Calculated properties

[scalar-relativistic Hartree-Fock] an isolated pair of neutral Ni and Pd atoms, lowest electronic state found, spin-unrestricted (remark: unlike r2SCAN's): net unpaired electron count at an internuclear distance of 0.6 Å = 2, net unpaired electron count at an internuclear distance of 0.7 Å = 2, net unpaired electron count at an internuclear distance of 0.8 Å = 2, net unpaired electron count at an internuclear distance of 0.9 Å = 2, net unpaired electron count at an internuclear distance of 1 Å = 2, net unpaired electron count at an internuclear distance of 1.4 Å = 2
[scalar-relativistic ωB97M-V] B–Xe pair (neutral atoms, isolated), spin-polarized (unrestricted), lowest state found (remark: unlike r2SCAN's): net unpaired electron count at an internuclear distance of 1.1 Å = 1, net unpaired electron count at an internuclear distance of 1.2 Å = 1, net unpaired electron count at an internuclear distance of 1.3 Å = 1, net unpaired electron count at an internuclear distance of 1.4 Å = 1, net unpaired electron count at an internuclear distance of 1.5 Å = 1, net unpaired electron count at an internuclear distance of 1.6 Å = 1
[scalar-relativistic r2SCAN] Ar–La pair (neutral atoms, isolated), spin-polarized (unrestricted), lowest state found: net unpaired electron count at an internuclear distance of 0.8 Å = 1, net unpaired electron count at an internuclear distance of 0.9 Å = 1, net unpaired electron count at an internuclear distance of 1 Å = 3, net unpaired electron count at an internuclear distance of 1.1 Å = 5, net unpaired electron count at an internuclear distance of 1.2 Å = 5, net unpaired electron count at an internuclear distance of 1.3 Å = 3
[scalar-relativistic PBE0] V–Ta pair (neutral atoms, isolated), spin-polarized (unrestricted), lowest state found (remark: unlike r2SCAN's): net unpaired electron count at an internuclear distance of 0.35 Å = 0.00, net unpaired electron count at an internuclear distance of 1.8 Å = 2
[scalar-relativistic r2SCAN] an isolated pair of neutral Xe and Pt atoms, lowest electronic state found, spin-unrestricted: net unpaired electron count at an internuclear distance of 1 Å = 0.00, net unpaired electron count at an internuclear distance of 1.1 Å = 0.00, net unpaired electron count at an internuclear distance of 1.2 Å = 0.00, net unpaired electron count at an internuclear distance of 1.3 Å = 0.00, net unpaired electron count at an internuclear distance of 1.4 Å = 0.00, net unpaired electron count at an internuclear distance of 1.5 Å = 0.00
[scalar-relativistic MP2] an isolated pair of neutral Ca atoms, lowest electronic state found, spin-unrestricted (remark: less sure, as one determinant describes the pair poorly; unlike r2SCAN's): net unpaired electron count at an internuclear distance of 0.25 Å = 0.00
[scalar-relativistic r2SCAN] isolated neutral Ag–Ag diatomic system, spin-polarized (unrestricted), lowest state found: net unpaired electron count at an internuclear distance of 0.8 Å = 0.00, net unpaired electron count at an internuclear distance of 0.9 Å = 0.00, net unpaired electron count at an internuclear distance of 1 Å = 4, net unpaired electron count at an internuclear distance of 1.1 Å = 2, net unpaired electron count at an internuclear distance of 1.2 Å = 2, net unpaired electron count at an internuclear distance of 1.3 Å = 0.00
[scalar-relativistic r2SCAN] Ne–Ga pair (neutral atoms, isolated), spin-polarized (unrestricted), lowest state found: net unpaired electron count at an internuclear distance of 1 Å = 1, net unpaired electron count at an internuclear distance of 1.1 Å = 1, net unpaired electron count at an internuclear distance of 1.2 Å = 1, net unpaired electron count at an internuclear distance of 1.3 Å = 1, net unpaired electron count at an internuclear distance of 1.4 Å = 1, net unpaired electron count at an internuclear distance of 1.5 Å = 1
[scalar-relativistic Hartree-Fock] Mn–Sn pair (neutral atoms, isolated), spin-polarized (unrestricted), lowest state found (remark: unlike r2SCAN's): net unpaired electron count at an internuclear distance of 0.9 Å = 5, net unpaired electron count at an internuclear distance of 1.1 Å = 5, net unpaired electron count at an internuclear distance of 1.2 Å = 1, net unpaired electron count at an internuclear distance of 1.3 Å = 7, net unpaired electron count at an internuclear distance of 1.4 Å = 5, net unpaired electron count at an internuclear distance of 1.6 Å = 3
[scalar-relativistic Hartree-Fock] Zr–Au pair (neutral atoms, isolated), spin-polarized (unrestricted), lowest state found (remark: unlike r2SCAN's): net unpaired electron count at an internuclear distance of 0.4 Å = 5, net unpaired electron count at an internuclear distance of 0.45 Å = 5, net unpaired electron count at an internuclear distance of 0.8 Å = 3
[scalar-relativistic ωB97M-V] an isolated pair of neutral Cl and Ca atoms, lowest electronic state found, spin-unrestricted (remark: unlike r2SCAN's): net unpaired electron count at an internuclear distance of 1 Å = 1
[scalar-relativistic r2SCAN] an isolated pair of neutral Sr and Nb atoms, lowest electronic state found, spin-unrestricted: net unpaired electron count at an internuclear distance of 0.3 Å = 1, net unpaired electron count at an internuclear distance of 0.35 Å = 1, net unpaired electron count at an internuclear distance of 0.4 Å = 1, net unpaired electron count at an internuclear distance of 0.45 Å = 1, net unpaired electron count at an internuclear distance of 0.5 Å = 1, net unpaired electron count at an internuclear distance of 0.6 Å = 1